| Crystal | Symmetry | System | Theory | Remark | Result | experimental value |
|---|---|---|---|---|---|---|
| Fe4Co8Ga3Ge | R-3m | - | r²SCAN | - | density 8.87 g/cm³; ΔE vs. competing phases -1 meV per atom; cohesive energy per atom 4.55 eV/atom; D(EF) 0.26 per eV per atom | - |
| KNaLiAs | P21/m | - | r²SCAN | - | formation energy -0.60 eV/atom | - |
| magnesium indium tin phosphide (MgIn3SnP5) | P21, No. 4 | - | r2SCAN+rVV10 | - | density 4.23 g/cm³; ΔE vs. competing phases 4 meV per atom; cohesive energy per atom 3.46 eV/atom | - |
| (100)-oriented La4ThPo5 surface | I4/m, No. 87 | - | r²SCAN | - | surface energy γ 0.52 J m⁻² | - |
| NiNbVO6 | C2/m | - | r2SCAN, with HSE06's ε∞ | - | max. Gamma-point phonon frequency (incl. LO/TO splitting) 906 cm⁻¹; birefringence in the static limit 2.31 | - |
| LiTiO2 | I41/amd | - | r²SCAN | - | plasma frequency anisotropy ωp,mid/ωp,max along the principal axes 0.90; solar-weighted absorptance of a planar surface 44 %; luminous transmittance in daylight (10 nm film) 77 %; plasmonic quality factor −ε1/ε2 at 633 nm 0.78; reflectance at 633 nm 69 %; a* − b* -60 | - |
| Pb4Sn2Sb2O13 | C2221, No. 20 | - | r²SCAN | - | net spin moment 0.00 μ_B/atom | - |
| RbB2AsO6 | I-42d, No. 122 | - | r²SCAN | - | max. principal κL (300 K, BTE, r2SCAN) 1.91 W m-1 K-1 | - |
| ordered In0.5Al0.5P | P-4m2, No. 115 | - | r2SCAN+rVV10 | - | average volume per atom 22.8 Å³ per atom | - |
| copper zinc gallium phosphide (CuZnGaP2) | P-4m2, No. 115 | temperature: 300 | Boltzmann equation in PET-MAD, on a structure that the potential relaxed and DFT didn't | - | average κL at 300 K (MLIP, BTE) 2.44 W m-1 K-1; lattice contribution to the thermal conductivity at 300 K, maximum over all directions (Boltzmann transport, machine-learnt potential) 2.56 W m-1 K-1; min. principal κL (300 K, BTE, MLIP) 2.18 W m-1 K-1; highest-to-lowest directional ratio of lattice thermal conductivity κl at 300 K obtained by solving the BTE with a machine learning potential (MLP) 1.17; MLIP-BTE average κ_lat at 300 K with no isotope scattering 2.45 W m-1 K-1; MLIP-predicted mean relative line width of the phonon modes at 300 K from the Peierls-Boltzmann equation 3.33 % | - |
| BaPbTiNbO6 | F-43m | - | r²SCAN | - | average volume per atom 13.0 Å³ per atom | - |
| ordered Cs1.5K0.5HfO3 | Pmc21, No. 26 | - | r²SCAN | - | K0 46 GPa | - |
| BaPbHf2(BO3)4 | R-3c, No. 167 | - | r²SCAN | - | density 6.14 g/cm³; ΔE vs. competing phases 1 meV per atom; cohesive energy per atom 6.79 eV/atom | - |
| triclinic CaGe2O5 | - | - | r2SCAN+rVV10 | - | net spin moment 0.00 μ_B/atom | - |
| Li2SnSe2Cl2 | R-3m, No. 166 | - | r²SCAN | - | density 3.59 g/cm³; ΔE vs. competing phases 34 meV per atom; cohesive energy per atom 3.34 eV/atom | - |
| indium monoarsenide (InAs) | Pnnm, No. 58 | - | r2SCAN+rVV10 | - | density 5.61 g/cm³; cohesive energy per atom 3.14 eV/atom | InAs (phase not stated): density = 5.67 g/cm³ (single crystal, 4 K); InAs (zinc blende, F-43m): cohesive energy = 549 kJ/mol |
| Mg2AlO2(BO3) | Pbam, No. 55 | temperature: 300 | Boltzmann equation in r2SCAN | - | r2SCAN BTE lattice thermal conductivity at 300 K, averaged over x, y and z 19.14 W m-1 K-1; lowest directional κL at 300 K (r2SCAN) 12.14 W m-1 K-1; r2SCAN anisotropy ratio (max/min) of the lattice thermal conductivity κL at 300 K 2.4; mode-averaged phonon linewidth normalized by frequency at 300 K with the r2SCAN meta-GGA 1.0 %; Wigner coherence term as a fraction of the total lattice thermal conductivity at 300 K (r2SCAN, Boltzmann transport) 6.00 % | - |
| ordered CaIn0.5Ga0.5 | Fm-3m, No. 225 | spin-orbit: if heavy | anisotropic Eliashberg theory in r2SCAN | - | r2SCAN superconducting critical temperature from the anisotropic Eliashberg equations with any spin–orbit coupling (SOC) correction applied 2.0 K | - |
| Li2BeSiO4 | Pc | - | r²SCAN | - | K0 116 GPa | - |
| Ge18Si5 | I-43m, No. 217 | - | r²SCAN | - | formation energy 0.10 eV/atom | - |
| titanium tantalum vanadium oxide (TiTaVO6) | P42nm, No. 102 | - | HSE06, on the structure from r2SCAN, of the electrons alone, at long wavelengths | - | birefringence 0.122; refractive index 2.339 | - |
| BaLa4Si3O13 | P63, No. 173 | - | r2SCAN, at 300 K with vibrations | - | V(300 K) from r2SCAN with phonon contributions 14.62 Å³ per atom | - |
| zinc tin nitride (ZnSnN2) | P-4m2, No. 115 | temperature: 300 | Boltzmann equation in the hybrid HSE06 | - | orientationally averaged κph at T = 300 K from the BTE with HSE06 force constants 60.66 W m-1 K-1; min. principal κL (300 K, BTE, HSE06) 50.71 W m-1 K-1; κL,max/κL,min at 300 K (HSE06, BTE) 1.29; average phonon broadening relative to mode frequency at 300 K from the BTE with the HSE06 hybrid functional 0.38 %; wave-like tunneling fraction of κL at 300 K from the Boltzmann transport equation with HSE06 0.13 % | - |
| InAlF4 | Cc | (001) surface | r²SCAN | - | surface energy γ 0.14 J m⁻² | - |
| palladium aluminum silicide (PdAlSi) | F-43m, No. 216 | - | r2SCAN, for the best-conducting or the mean polarisation | above a zero of ε1 at 2.13 eV that is too damped to count | lowest plasmon energy ħω_p (highest-conductivity or averaged polarization) 17.10 eV | - |
| hafnium vanadium oxide (HfVO4) | C2/m, No. 12 | - | r2SCAN+U | - | rigidity modulus 53 GPa; Young's modulus E 143 GPa | - |
| strontium tetraborate (SrB4O7) | Pmn21, No. 31 | - | r²SCAN | - | net spin moment 0.00 μ_B/atom | - |
| tantalum beryllium boride (TaBeB) | I41md, No. 109 | - | r²SCAN | - | rigidity modulus 237 GPa; Young's modulus E 544 GPa | - |
| Zn3AsI3 | Pmm2, No. 25 | - | r2SCAN+rVV10 | - | average volume per atom 30.3 Å³ per atom | - |
| magnesium hafnium silver boride (MgHfAgB3) | P-3m1, No. 164 | - | PBEsol | - | resistivity of a square wire of width 8 nm at 300 K 22.2 μΩ cm | - |
| GeSeS | I212121, No. 24 | - | Meep, on r2SCAN with the gap of HSE06 | - | wire-grid polarizer extinction ratio at 193 nm 26.9 dB; TM transmittance of the wire-grid polarizer at 193 nm 29 % | - |
| LuBiCl6 | R3 | - | r²SCAN | - | density 3.89 g/cm³; ΔE vs. competing phases -1 meV per atom; cohesive energy per atom 3.66 eV/atom | - |